Formula  Symmetry  Case  Functional  Remark  Result
B2ClZr2  P6_3/mmc, #194  -  r²SCAN  -  V/N 14 Å³/atom
niobium selenide Nb3Se2  I4/mmm, #139  -  rev-vdW-DF2  -  V/N 19 Å³/atom
Sc-Ti-Al compound Sc2Ti5Al13  P4/mmm, #123  -  r²SCAN  -  heat of formation -0.4 eV/atom
Sr-Y-Rh compound SrYRh2  Pmmn, #59  -  GGA-PBEsol  -  rigidity modulus 23 GPa; elastic modulus 60 GPa
CdLi3O5Sb  P-1, #2  -  r²SCAN  -  total magnetic moment per atom 0.0 μB per atom
niobium gallium carbide Nb9Ga4C8  R-3m, #166  He interstitial (He_i)  r²SCAN  -  interstitial helium binding energy -1.30 eV; lattice volume expansion due to a single helium interstitial 3.1 Å^3
scandium tungsten carbide Sc2WC2  C2/c, #15  -  r²SCAN  -  heat of formation -0.6 eV/atom
Mg3B4  R-3m  -  r²SCAN  -  V/N 11 Å³/atom
GeNi3Si5  Cmce, #64  -  r²SCAN  -  rigidity modulus 66 GPa; elastic modulus 173 GPa
cobalt nickel silicide CoNi7Si8  P-1, #2  (20-1) surface plane, no spin  r²SCAN  -  surface energy 2.1 J/m2
(001) Al5KSb4Te2 surface  I-4m2, #119  -  r2SCAN+rVV10  -  surface energy 0.3 J/m2
(201) K2OPt2S7V2 surface  Pmn2_1, #31  -  r2SCAN+rVV10  perhaps lowered by a distortion  surface energy 0.5 J/m2
Ba5Sb4Te3  P-3m1, #164  -  r2SCAN+rVV10  -  heat of formation -1.5 eV/atom
AlN11P6  C2/m, #12  -  r2SCAN+rVV10  -  heat of formation -0.6 eV/atom
Na2O13Si6  P2_1, #4  -  r²SCAN  -  V/N 14 Å³/atom
ordered ThGe0.125Si0.875  Cm, #8  -  r²SCAN  -  heat of formation -0.7 eV/atom